We ran PBE0-D3(BJ)/SMD//B3LYP-D4 on the aqueous cleavage of the Zr-O bond of Zr(OH)F2-OZr(OH)3 (a cluster model of ZrO2) by H3PO4 (3 further explicit waters, etchant at 1 mol/L, a second alternative to the lowest path found, a path on which the metal first binds the new group) (remark: this method missed its lab check; the metal has fewer neighbors than in many solids, so may react far more easily than its film; the metal may hold too few waters; ωB97M-V's barriers on metals are below measured ones; forms with a further bridge, which can be much lower, were left out) and found that its ΔG‡ at 25 °C (maximum rise in G from the reactants or any prior minimum) is 54.4 kJ mol⁻¹.